Simulation summary

* Y₃Ru₂Ni [P4/mmm], -1% equibiaxial strain in (110): PBEsol+DMFT largest long-lived d-shell local moment in the paramagnetic state 0.042 Bohr magnetons, instantaneous d-shell moment (maximum over sites) 1.439 Bohr magnetons, effective mass enhancement 1.118
* NiB [C2/m]: PBEsol+DMFT largest long-lived d-shell local moment in the paramagnetic state 0.018 Bohr magnetons, instantaneous d-shell moment (maximum over sites) 1.053 Bohr magnetons, effective mass enhancement 1.219